Calculated properties

| formula | system | method | remark | solution energy at the lowest site (from the free gas, negative if bound, median over 5 cells) [eV] |
|---|---|---|---|---|
| low-density SiO2 glass | one He atom | rev-vdW-DF2 on r2SCAN+rVV10 geometries | not checked against measurements; the glass is a bond-switching model | -0.05 |